{"formula": "breakdown of CCHCHC(O)CCHCHC already adsorbed on platinum (111) into CCHCHCO* and CCHCHC*", "xc": "r2SCAN+rVV10//rev-vdW-DF2", "remark": "not checked against measurements", "reaction energy E_rxn, non-interacting separate adsorbates [eV]": -0.54}
{"formula": "complex of one oxygen vacancy and 2 hydrogen atoms near the a-ZrO2/a-SiO2 interface", "case": "1.2 Å into the amorphous ZrO2 from interface 1", "xc": "TASK", "remark": "one site in one model; a metastable level in HSE06; the same calculation in HSE06 missed its lab check", "ε(+2/+1) − E_VBM, a-ZrO2 [eV]": 3.85, "ε(+1/0) − E_VBM, a-ZrO2 [eV]": 1.93}
{"formula": "amorphous oxide of In and Ga in the atomic ratio 3:1", "case": "O atom (neighbours In at 2.10 Å (which has 4 O), In at 2.17 Å (4 O), In at 2.18 Å (6 O), In at 2.25 Å (7 O); 2.7 Å from the defect) at an O vacancy (charge 0; the missing O was bonded to 4 In; nearest metals In at 1.7 Å, In at 2.2 Å, In at 2.4 Å, In at 2.8 Å and In at 3.3 Å)", "xc": "DFT (r2SCAN)", "remark": "not checked against measurements; a learned potential made the glass; it may ionize in a larger cell; with the core hole its sign may differ", "initial-state ΔBE(O 1s) vs. the O mean in the defect-free film [eV]": 0.65, "O 1s binding energy shift without final-state effects, relative to the same atom in the absence of the defect [eV]": 0.29}
{"formula": "nickel monoaluminide", "sg": "Pm-3m", "case": "unsupported nanowire of diameter 1.92 nm with its axis along [111], made, 122 atoms per repeat, as Al61Ni61", "xc": "DFT (r2SCAN)", "remark": "this method missed its lab check on elements' work functions", "electron work function [eV]": 4.76}
{"formula": "cleavage of CH2OH* into CHOH* and H* on Al/Cu-terminated η2-CuAl(001) (setting with b shortest and a longest)", "xc": "harmonic transition-state theory on optB88-vdW//rev-vdW-DF2", "remark": "the same calculation in rev-vdW-DF2 missed its lab check on barriers", "lg(k_fwd/s⁻¹) at 200 °C": -3.0, "lg(k_fwd/s⁻¹) at 300 °C": 0.0, "lg(k_fwd/s⁻¹) at 400 °C": 2.1, "log10 of the reverse reaction rate per site in s⁻¹ at unit coverages and 300 °C": 5.2}
{"formula": "SiO2 on Si3N4", "case": "N atom (bonded to 1 N at 1.45 Å and 2 Si at 1.69 to 1.73 Å; 2.6 Å from the defect's centre; 5.2 Å into the amorphous Si3N4 from the interface) at interstitial O (charge 0; 2.9 Å into the amorphous Si3N4 from the interface) in a stack", "xc": "HSE06 ΔSCF", "remark": "atoms' shifts narrowly missed their lab check; one small model of the interface; atoms move off their sites", "N 1s CLS vs. the same atom with the defect absent [eV]": 1.28}
{"formula": "ordered Hf0.5Zr0.5O2", "sg": "Pc", "case": "nearest-neighbor Al(Hf)–W(Hf) pair, polar orthorhombic phase, Hf and Zr in alternate (001) planes, charge 0, spin 1/2, about C1 symmetry, nucleus: Zr with 7 O at 2.01 to 2.35 Å, 3.46 Å from the atom with the most spin", "xc": "DD-PBE0 on HSE06 geometries", "spin density integrated over the atom's Voronoi cell [electrons]": 0.004}
{"formula": "surface reaction (CH3)3CNH2* → CH3C(CH2)(CH3)NH2* + H* over Ru(0001) at a chd coverage of 1.9 per nm²", "case": "1.59 nm² cell, chd: 1,3-cyclohexadiene", "xc": "RPBE//rev-vdW-DF2", "remark": "the clean surface's cell may differ in width", "transition-state destabilisation relative to the clean surface, both energies referenced to the gas (positive = less stable) [eV]": 0.69}
{"formula": "nitrogen substituting for oxygen near the interface of amorphous Al2O3 on amorphous InGaZn4O7", "case": "6.4 Å into the amorphous InGaZn4O7 from interface 1, at a site bonded to 1 Ga + 1 In + 2 Zn, Fermi level at the VBM of amorphous InGaZn4O7, against N2 molecules and O2 molecules", "xc": "DFT (r2SCAN)", "remark": "one site in one model; includes a wider rearrangement of the stack; not checked against measurements", "ΔE_f, charge state +2 [eV]": 3.14, "ΔE_f, charge state +1 [eV]": 3.72}
{"formula": "amorphous In-Ga oxide (In:Ga = 1:5)", "case": "O atom (bonded to 3 Ga; 2.53 Å from the defect) at an O vacancy holding two H (charge 0; as two H on metals; the missing O was bonded to 3 Ga; nearest metals Ga at 1.9 Å, Ga at 1.9 Å, Ga at 2.1 Å, Ga at 3.1 Å and Ga at 3.6 Å)", "xc": "DFT (r2SCAN)", "remark": "not checked against measurements; a learned potential made the glass; with the core hole its sign may differ", "initial-state ΔBE(O 1s) vs. the O mean in the defect-free film [eV]": 0.16, "O 1s binding energy shift without final-state effects, relative to the same atom in the absence of the defect [eV]": -0.06}
{"formula": "zircon-type hafnium silicate", "case": "point defect N(O), net spin 2 μB at charge +3 and 1 μB at charge +2, in a metastable form at charge +2", "xc": "HISS", "remark": "one charge is never the lowest (negative U); the same atoms are lower as another defect; the spin is unsure", "ΔQ (+3/+2) [amu^½ Å]": 3.89, "peak atomic displacement for the +3/+2 charge-state pair [Å]": 0.57}
{"formula": "monoclinic hafnia", "case": "nearest-neighbor Nb(Hf)–Si(Hf) pair, charge 0, spin 1/2, about C1 symmetry, nucleus: Hf with 7 O at 2.09 to 2.25 Å, 3.44 Å from the atom with the most spin", "xc": "r2SCAN on HSE06 geometries", "spin density integrated over the atom's Voronoi cell [electrons]": 0.008}
{"formula": "Si0.5Ge0.5 grown pseudomorphically on Si(001)", "case": "Ge atom (bonded to 2 Si at 2.40 to 2.41 Å and 1 Ge at 2.58 Å; 2.1 Å from the defect's centre; 2.2 Å into the Si0.5Ge0.5 from the interface) at a Ge vacancy (charge 0; 0.7 Å into the Si0.5Ge0.5 from the interface) in a stack", "xc": "hybrid DFT (HSE06)", "remark": "one small model of the interface; includes a wider rearrangement of the stack; atoms move off their sites", "IAO partial charge on Ge in the ground state [e]": -0.06}
{"formula": "gallium nitride", "case": "nearest-neighbor Fe(Ga)–Va(N) pair, net spin 4 μB at charge 0 and 3 μB at charge -1", "xc": "DFT (r2SCAN)", "remark": "from an extrapolated curve; such barriers missed their lab check, and real ones can be far lower", "ΔE_b for hole capture, q = -1 (classical, from potential energy curves along the configuration coordinate) [eV]": 0.46}
{"formula": "GaAs (F-43m) with Hg replacing 1.56% of the Ga atoms (3.4×10²⁰ cm⁻³)", "case": "periodic array of neutral dopants, at the undoped r2SCAN lattice, no spin-orbit coupling", "xc": "LAK on r2SCAN geometries", "remark": "not checked against measurements", "host-core-aligned shift of the valence band maximum (VBM) with doping [eV]": 0.123, "valence-band-edge spectral weight after doping [%]": 81, "VBM weight on Hg [%]": 5.1, "change in CBM energy due to doping, with the host atom cores as reference [eV]": 0.019, "remaining spectral weight at the bottom of the conduction band [%]": 98, "CBM weight on Hg [%]": 0.2}
{"formula": "the reaction Mo(cyclo[CCHCHCHCH])(Cp)* → Mo(Cp)* + cyclo[CCHCHCHCH]* on Mo(111)", "xc": "harmonic transition-state theory on r2SCAN+rVV10//rev-vdW-DF2", "remark": "the same calculation in rev-vdW-DF2 missed its lab check on barriers; an adsorbate's ring lies on the surface, and has nearly left its metal; the barrier may be far too high, as the path may not begin at the reactant's lowest pose", "lg(k_fwd/s⁻¹) at 200 °C": 3.4, "lg(k_fwd/s⁻¹) at 300 °C": 5.0, "lg(k_fwd/s⁻¹) at 400 °C": 6.2}
{"formula": "dimolybdenum carbide", "sg": "Pbcn", "case": "migration of the Mg interstitial, axes a < c < b", "xc": "PBEsol on r2SCAN geometries", "remark": "not checked against measurements", "energy barrier for migration parallel to [001] [eV]": 0.88, "migration barrier in all three dimensions [eV]": 1.98, "transition-state solution energy of Mg, highest saddle, vs. elemental bulk Mg [eV]": 6.58}
{"formula": "orthorhombic antipolar HfO2 (space group No. 61, Pbca) containing scandium on 6.25% of its cation sites and charge-balancing oxygen vacancies on 1.56% of its O sites", "case": "clamped to the polar phase's (111) plane at -2% biaxial strain, in its own lowest orientation, one quasi-random Hf30Sc2O63 cell", "xc": "DFT (r2SCAN)", "remark": "not checked against measurements", "shortest pseudocubic lattice parameter [Å]": 4.978, "pseudocubic lattice parameter b_pc, with a_pc ≤ b_pc ≤ c_pc [Å]": 5.038, "length of the longest pseudocubic cell edge [Å]": 5.196}
{"formula": "tin-oxo resist model compound Sn(OH)3-OSn(OH)2CH3 undergoing Sn–O cleavage by H3PO4 in aqueous medium", "case": "3 further explicit waters, etchant at 1 mol/L, a path on which the metal first binds the new group", "xc": "ωB97M-V/SMD//B3LYP-D4", "remark": "this method missed its lab check; rough, as its top isn't a saddle; the metal has fewer neighbors than in many solids, so may react far more easily than its film; the metal may hold too few waters; ωB97M-V's barriers on metals are below measured ones; forms with a further bridge, which can be much lower, were left out", "gas-phase electronic contribution to ΔG‡ at 25 °C [kJ/mol]": 3.3, "ZPE part of the Gibbs barrier (25 °C) [kJ/mol]": 1.2, "thermal enthalpy correction to ΔG‡ (excluding ZPE) at 25 °C [kJ/mol]": -3.1, "entropic contribution (−TΔS‡) to the Gibbs free energy of activation at 25 °C [kJ/mol]": 4.4}
{"formula": "amorphous oxide of In and Ga in the atomic ratio 2:1", "case": "O atom (neighbours Ga at 1.88 Å (which has 4 O), In at 2.09 Å (5 O), In at 2.13 Å (5 O); 2.59 Å from the defect) at an O vacancy (charge +2; the missing O was bonded to 4 In; nearest metals In at 2.1 Å, In at 2.2 Å, In at 2.4 Å, In at 2.7 Å and In at 3.2 Å), 1 eV broadening, energy scale calibrated to ZnO's measured peak", "xc": "LAK with a full core hole on r2SCAN geometries", "remark": "such values missed their lab check; a learned potential made the glass", "energy position of peak 5 of 5 in the O K-edge X-ray absorption near-edge structure [eV]": 545.0}
{"formula": "gallium phosphide", "case": "point defect Pt(Ga), charge +1, spin 1, about Cs symmetry, nucleus: Pt with 4 P at 2.31 to 2.34 Å, part of the defect and with the most spin", "xc": "r2SCAN on HSE06 geometries", "remark": "the ground state is unsure", "spin density integrated over the atom's Voronoi cell [electrons]": 0.569}
{"formula": "Al vacancy near the pseudomorphic Al0.25Ga0.75N/GaN(0001) interface", "case": "6.1 Å into the Al0.25Ga0.75N from interface 2, the N face, (000-1), of GaN against Al0.25Ga0.75N, at a site bonded to 4 N", "xc": "TASK", "remark": "one site in one model; one charge is only metastable; the defect moves or rebonds away from this site; a broken-symmetry spin state; the same calculation in HSE06 missed its lab check", "ε(+2/+1) − E_VBM, GaN [eV]": -0.32}
{"formula": "2H-molybdenum diselenide", "case": "point defect Ir(Mo), with the pure elements as reservoirs", "xc": "hybrid DFT (HSE06)", "remark": "a hybrid suits this metal reservoir poorly; not checked against measurements", "defect formation energy of the +1 charge state for E_F at the valence band edge [eV]": 2.60}
{"formula": "Si0.5Ge0.5(100) fully covered by OH–Si–Ge–H dimers, with the adsorbates on alternating sides of the row", "case": "etch step (*GeH)(*Si)2Si(OH) + H2O(g) + H2O(g) → (*Si)2Si(OH)2 + *GeH2 + H2O(g) (H2O breaking the Si-Ge dimer bond, with a second H2O as the proton's relay), at the Si that starts bonded to O at 1.66, Si at 2.35, Si at 2.36 and Ge at 2.47 Å, whose 2.47 Å bond breaks, 1.22 nm² cell", "xc": "transition-state theory on rev-vdW-DF2//r2SCAN+rVV10", "remark": "r2SCAN+rVV10 missed its lab check on barriers; one random arrangement of the alloy", "log10 of the rate constant in s⁻¹ for passage from the adsorbed state through the TS at 25 °C": -5.8, "log10 of the rate constant in s⁻¹ for passage from the adsorbed state through the TS at 250 °C": 1.3, "log10 of the rate constant in s⁻¹ for passage from the adsorbed state through the TS at 600 °C": 5.1}